1. clean α-Al₂O₃(0001) surface, ordered monolayer of the phosphonic acid C6H7O3P (R-PO(OH)2 → RPO3H* + H*, R = phenyl, H* on a surface anion): BEEF-vdW on rev-vdW-DF2 geometries (remark: not checked against measurements; a small difference, which magnifies errors; at one density or more, protons moved, so the layer isn't quite the equation's product; at one density or more, includes a rearrangement of the surface) incremental reaction energy per added molecule (2.56 → 3.41 nm⁻², negative if exothermic) -1.7 eV, incremental reaction energy per added molecule (3.41 → 5.11 nm⁻², negative if exothermic) -1.4 eV
2. clean tungsten (110) surface, inhibitor layer of butylphosphonic acid (bound by BuPO3H2 → PC4H10O3* + ½ H2), lateral cell area: 1.48 nm²: optB88-vdW//r2SCAN+rVV10 (remark: r2SCAN+rVV10 missed its lab check on layers' densities and losses; its electronic state is in doubt) ΔE_rxn per added molecule, 4.7 → 5.4 nm⁻² -2.50 eV, ΔE_rxn per added molecule, 5.4 → 6.1 nm⁻² 0.07 eV
3. bare anatase TiO2(101), ordered monolayer of the carboxylic acid C5H10O2 (R-COOH → RCOO* + H*, R = butyl, H* on a surface anion): r2SCAN+rVV10 on rev-vdW-DF2 geometries (remark: not checked against measurements; a small difference, which magnifies errors) incremental reaction energy per added molecule (2.58 → 3.45 nm⁻², negative if exothermic) -1.5 eV
4. bare Cu(111) substrate, ordered monolayer of the thiol C11H22S (R-SH → RS* + ½ H2, R = undec-10-enyl): rev-vdW-DF2 (remark: not checked against measurements; without the metal adatoms that real thiolates bind; a small difference, which magnifies errors) incremental reaction energy per added molecule (3.64 → 4.55 nm⁻², negative if exothermic) -1.8 eV, incremental reaction energy per added molecule (4.55 → 5.21 nm⁻², negative if exothermic) -1.9 eV
5. bare monoclinic HfO2(-111), ordered monolayer of the phosphonic acid C11H26NO3P (R-PO(OH)2 → RPO3H* + H*, R = 11-aminoundecyl, H* on a surface anion): rev-vdW-DF2 (remark: not checked against measurements; a small difference, which magnifies errors; at one density or more, a proton has passed between the heads, so the equation gives their average form; at one density or more, protons moved, so the layer isn't quite the equation's product) incremental reaction energy per added molecule (2.29 → 4.58 nm⁻², negative if exothermic) -2.7 eV
6. clean molybdenum (110) surface, inhibitor layer of butyltrihydroxysilane (bound by Si(nBu)(OH)3 → SiC4H11O3* + ½ H2), lateral cell area: 1.54 nm²: RPBE//r2SCAN+rVV10 (remark: r2SCAN+rVV10 missed its lab check on layers' densities and losses; its electronic state is in doubt) ΔE_rxn per added molecule, 4.6 → 5.2 nm⁻² 2.19 eV, ΔE_rxn per added molecule, 5.2 → 5.9 nm⁻² 3.43 eV
7. pristine (111) face of Cu₂O, ordered monolayer of the carboxylic acid C13H26O2 (R-COOH → RCOO* + H*, R = dodecyl, H* on a surface anion): r2SCAN+rVV10 on rev-vdW-DF2 geometries (remark: not checked against measurements; a non-stoichiometric surface may be more stable; a small difference, which magnifies errors; at one density or more, not every molecule is bonded to the surface; at one density or more, protons moved, so the layer isn't quite the equation's product; at one density or more, includes a rearrangement of the surface) incremental reaction energy per added molecule (3.23 → 4.84 nm⁻², negative if exothermic) -2.1 eV
8. methylated amorphous SiO2 (a model of SiOCH), with 2.8 Si-CH3 and 1.4 OH per nm², inhibitor layer of butylamine (bound by BuNH2 + OH* → C4H10N* + H2O), 1.45 nm² cell: ωB97M-V//r2SCAN+rVV10 (remark: r2SCAN+rVV10 missed its lab check on layers' densities and losses; another form might fill its gaps; one patch of a glass that a learned potential made; the slab may have a lower form; this layer may not form) ΔE_rxn per added molecule, 0 → 0.7 nm⁻² -0.01 eV, ΔE_rxn per added molecule, 0.7 → 1.4 nm⁻² 1.10 eV
9. Si(111), with one H on each top Si atom, ordered monolayer of the alkyne C10H18 (Si-H* + R-C≡CH → Si-CH=CHR*, R = octyl): optB88-vdW on rev-vdW-DF2 geometries (remark: not checked against measurements; a small difference, which magnifies errors) incremental reaction energy per added molecule (3.13 → 3.91 nm⁻², negative if exothermic) -3.5 eV, incremental reaction energy per added molecule (3.91 → 5.21 nm⁻², negative if exothermic) -1.3 eV
10. bare (-111) surface of the monoclinic polymorph of ZrO₂, ordered monolayer of the carboxylic acid C11H5F17O2 (R-COOH → RCOO* + H*, R = 1H,1H,2H,2H-perfluorodecyl, H* on a surface anion): rev-vdW-DF2 (remark: not checked against measurements; a small difference, which magnifies errors) incremental reaction energy per added molecule (2.25 → 3.38 nm⁻², negative if exothermic) -2.3 eV
11. bare rutile SnO2(110), ordered monolayer of the thiol C4H10S (R-SH → RS* + H*, R = butyl, H* on a surface anion): r2SCAN+rVV10 on rev-vdW-DF2 geometries (remark: not checked against measurements; sensitive to the slab's thickness; a small difference, which magnifies errors; at one density or more, the slab's gap closes, so charge may pass between its sides) incremental reaction energy per added molecule (3.11 → 4.66 nm⁻², negative if exothermic) -0.6 eV
12. bare Ta(110) substrate, ordered monolayer of the thiol C12H26S (R-SH → RS* + ½ H2, R = dodecyl): optB88-vdW on rev-vdW-DF2 geometries (remark: not checked against measurements; a small difference, which magnifies errors) incremental reaction energy per added molecule (3.72 → 4.35 nm⁻², negative if exothermic) -3.7 eV, incremental reaction energy per added molecule (4.35 → 5.21 nm⁻², negative if exothermic) -3.3 eV